Simulation summary

SrYAgSe3 in P21/m; r2SCAN; average electron effective mass 0.45 mₑ
Ba2CaAlGaP4 in Cm; PBEsol (remark: doubtful: the gap is so narrow that the bands may be inverted); average electron effective mass 0.27 mₑ
MoTe2 in P-6m2, sheet, 4 layers; rVV10; average electron effective mass 0.58 mₑ
BaZnSeS in P2/m; MGGAC; average electron effective mass 0.41 mₑ
Cs2PdH4 in P42/mnm; mBEEF; average electron effective mass 1.13 mₑ
RbCdSbBr5Cl in P1; optPBE-vdW (remark: doubtful: it relaxed to a cell whose proportions differ from the given one's by over 8%); average electron effective mass 1.00 mₑ
LiO2Cl in P42/ncm, nanosheet, thickness of 2 layers; r2SCAN+D3(BJ); average electron effective mass 0.89 mₑ
Ba4Mg4Si3Ge in Pm; r2SCAN (remark: doubtful: the gap is so narrow that the bands may be inverted); average electron effective mass 3.76 mₑ
InSiTeS2, nanosheet; HSE06; average electron effective mass 0.52 mₑ
Ba3SrNb2O9 in P-3m1; r2SCAN (remark: doubtful: the result may have an error that comes from the set-up or the analysis); average electron effective mass 0.93 mₑ
In2SeS in Imm2, nanosheet, 1-layer-thick film; rVV10; average electron effective mass 0.20 mₑ
Al3GaS4I4 in Cm; r2SCAN+D3(BJ); average electron effective mass 0.49 mₑ